Simulation summary

Within r2SCAN, a NaCu4Cd2ZnGa4(310) slab (P4/mbm, #127) is found to have a surface energy of 0.9 J/m^2.
Within r2SCAN+rVV10, a Co2NS4(010) slab (Pca2_1, #29) is found to have a surface energy of 0.1 J/m^2.
Within r2SCAN+rVV10, the (100) surface of LuYS3 (Pnma) is found to have a surface energy of 1.0 J/m^2.
Within r2SCAN+rVV10, a uranium nitride(01-15) slab (R-3m, #166) is found to have a surface energy of 2.1 J/m^2.